First-principles data

When a surface Ru atom (bonded to O and 9 Ru, and to C of the adsorbate; 1.0 Å below the adsorbate-free surface's top heavy atom; one of 2 alike) beside reacted ZnEt2 (split into C2H5Zn (on Ru) and C2H5 (on Ru)) on Ru(0001) slab with an ordered (2×2) overlayer of O adatoms in threefold hcp positions (¼ monolayer) (coverage = 0.57/nm2) is calculated with r2SCAN ΔSCF on r2SCAN+rVV10 geometries (remark: its lab check passed, but had no case like this; other products may be lower), the core-level Ru 3d5/2 binding energy (from the Fermi level, calibrated to one measured line) is 280.16 eV, the core-level Ru 3d5/2 binding-energy shift (relative to the substrate's own line) is 0.17 eV, the initial-state part of the Ru 3d5/2 shift (relative to the substrate's own line) is 0.17 eV and the final-state (screening) part of the Ru 3d5/2 shift (relative to the substrate's own line) is 0.00 eV.